Crystal  System  Method  Remark  Adsorption energy difference from the bare surface (positive if weaker) [eV]
O₂ on Rh(211) with 2.8 preadsorbed CH₂CHCH₂ per nm²  1.07 nm² surface supercell  rev-vdW-DF2  this method missed its lab check on clean surfaces; an adsorbed state may be short-lived; it may split as it lands  0.29
HCO adsorbed on Ir(211) precovered with 1.6 (EtCp) per nm²  1.82 nm² cell  rev-vdW-DF2  this method missed its lab check on clean surfaces; the clean surface's cell may differ in width  0.00
SiH3SiHSiH3 adsorbed on Si-terminated C54-TiSi2(111) precovered with 3.9 (Cp) per nm²  1.82 nm² surface supercell  r²SCAN+rVV10//rev-vdW-DF2  the same calculation in rev-vdW-DF2 missed its lab check on clean surfaces; the layer rearranges into a higher form than its reference, and a lower one may exist; the layer has a lower arrangement that the search missed; the clean surface's cell may differ in width  1.51
adsorbed MoCl₅ on Mo(110) with preadsorbed Al at 14.3 atoms/nm²  1.12 nm² surface supercell  r²SCAN+rVV10//rev-vdW-DF2  the same calculation in rev-vdW-DF2 missed its lab check on clean surfaces; it may split as it lands; an adsorbed state may be short-lived  2.14
SiH3CH3 adsorbed on Si-terminated Mo3Si(110) precovered with 8.9 Si per nm²  1.35 nm² cell  rev-vdW-DF2  this method missed its lab check on clean surfaces; it binds differently on the clean surface  1.04
HCO adsorbed on Ru(0001) precovered with 1.3 hfac per nm²  1.59 nm² cell, hfac: hexafluoroacetylacetonate  rev-vdW-DF2  this method missed its lab check on clean surfaces; an adsorbed state may be short-lived; the clean surface's cell may differ in width  -0.01
HF* on TaSi₂(101̄2) (Si-terminated) with 19.6 F per nm² pre-adsorbed  1.53 nm² surface supercell  RPBE//rev-vdW-DF2  the same calculation in rev-vdW-DF2 missed its lab check on clean surfaces; the surface itself rearranges; the layer rearranges into a lower form than its reference; the layer has a lower arrangement that the search missed; may include a further rebuilding of the surface; it binds differently on the clean surface  0.00
SiH₂Cl on Co/Si-terminated CoSi(100) with preadsorbed acac (2.6 nm⁻²)  1.56 nm² cell, acac: acetylacetonate  optB88-vdW//rev-vdW-DF2  the same calculation in rev-vdW-DF2 missed its lab check on clean surfaces; the clean surface's cell may differ in width  0.54